Simulation summary

Sc dopant on the Ti sublattice at the (100)-plane 180° domain wall in tetragonal BaTiO3, biaxially clamped to SrTiO3 along a and b, defect charge state -1, located at (0.5, 0.5, 0.5) of the paraelectric parent cell, periodic wall area 65 Å² per defect, wall moved without bending; r²SCAN+rVV10 (remark: not checked against measurements); barrier for the same area of wall without the defect 0.321 eV
La dopant on the Hf site at the 180° (010) domain wall in orthorhombic Pca2_1 HfO2, tetragonal pattern preserved, polar layers aligned, ε = +1% biaxial ⊥ polar axis, q = -1, site (0, 0, 0) in the non-polar parent cell, 53 Å² of wall per defect, O kept within its cation tetrahedron during wall motion; r²SCAN+rVV10 (remark: not checked against measurements); barrier for the same area of wall without the defect 0.315 eV